DFT results

Calculations on orthorhombic tungsten(IV) fluoride (Fmmm, no. 69) with r2SCAN+U yield a calculated minimum direct band gap of 1.99 eV. Calculations on orthorhombic BeCCaF2O3 (Pma2, no. 28) with r2SCAN meta-GGA yield a formation energy from the elements of -2.85 eV/atom. Calculations on YbAsO4 (Cmcm) with HSE06 hybrid DFT yield a magnetic moment of 0.00 Bohr magnetons per atom. With HSEsol, we obtain for BaTiSe3 (P63mc) a magnetic moment of 0.00 Bohr magnetons per atom.